Computed values

MgLa2Y intermetallic [#99], +0.8% biaxial strain in the (001) plane | HSE06 hybrid DFT | lowest optical phonon frequency at Γ (imaginary shown as negative) 64.25 cm⁻¹
Cd2HgZn3S6 (cadmium mercury zinc sulfide) [#156], +2% biaxial strain in the (10-10) plane | r2SCAN meta-GGA | lowest optical phonon frequency at Γ (imaginary shown as negative) 23.93 cm⁻¹
MgCdSn2Bi4 [I-4] | r2SCAN meta-GGA | lowest optical phonon frequency at Γ (imaginary shown as negative) 21.95 cm⁻¹
NaLiSrBr4 (sodium lithium strontium bromide) [#8], at 1 GPa | r2SCAN meta-GGA | lowest optical phonon frequency at Γ (imaginary shown as negative) 27.04 cm⁻¹
TaRu2 [Cmmm] | r2SCAN meta-GGA | lowest optical phonon frequency at Γ (imaginary shown as negative) 95.26 cm⁻¹
CoCu2In2 intermetallic [#156], at 16 GPa | PET-OMat-S (machine-learned potential) | lowest optical phonon frequency at Γ (imaginary shown as negative) 121.0 cm⁻¹
Bi2Te2O7 [C2/m], -1% uniaxial strain along [100] | GGA-PBEsol | lowest optical phonon frequency at Γ (imaginary shown as negative) -74.77 cm⁻¹ | relative permittivity εr (electronic contribution, averaged over directions) 5.436 | mean long-wavelength refractive index 2.332
Ti3Cu [Immm] | r2SCAN meta-GGA | lowest optical phonon frequency at Γ (imaginary shown as negative) 108.3 cm⁻¹
wurtzite CdTe [P63mc], +3% biaxial strain in the (11-20) plane, other dimensions held | GGA-PBEsol | lowest optical phonon frequency at Γ (imaginary shown as negative) 31.82 cm⁻¹
Ge6SiC [#156], +1.5% biaxial strain in the (0001) plane | GGA-PBEsol | lowest optical phonon frequency at Γ (imaginary shown as negative) 50.92 cm⁻¹
GaPSSe3 [P1] | AM05 | lowest optical phonon frequency at Γ (imaginary shown as negative) 53.82 cm⁻¹
MgO2 [Pa-3], -3% biaxial strain in the (001) plane | GGA-PBEsol | lowest optical phonon frequency at Γ (imaginary shown as negative) 207.1 cm⁻¹ | lattice thermal conductivity (κxx + κyy + κzz)/3 at room temperature 35.81 W/m·K | mean κ_lat of the monoisotopic crystal at room temperature 37.57 W/m·K
CuPt-ordered In0.5Al0.5P [#160], -3% biaxial strain in the (0001) plane | GGA-PBEsol | lowest optical phonon frequency at Γ (imaginary shown as negative) 70.50 cm⁻¹ | lattice thermal conductivity (κxx + κyy + κzz)/3 at room temperature 33.69 W/m·K | κL (⊥ c, 300 K) 36.21 W/m·K | lattice thermal conductivity κL along c at room temperature 28.65 W/m·K | mean κ_lat of the monoisotopic crystal at room temperature 33.80 W/m·K
Ga5P3As2 [Imm2] | r2SCAN meta-GGA | lowest optical phonon frequency at Γ (imaginary shown as negative) 74.96 cm⁻¹ | lattice thermal conductivity (κxx + κyy + κzz)/3 at room temperature 36.52 W/m·K | mean κ_lat of the monoisotopic crystal at room temperature 37.59 W/m·K
CuHg2AlTe4 (copper mercury aluminum telluride) [#121] | GGA-PBEsol | lowest optical phonon frequency at Γ (imaginary shown as negative) 33.30 cm⁻¹
Ca2Rh2Ag intermetallic [#71] | GGA-PBEsol | lowest optical phonon frequency at Γ (imaginary shown as negative) 76.44 cm⁻¹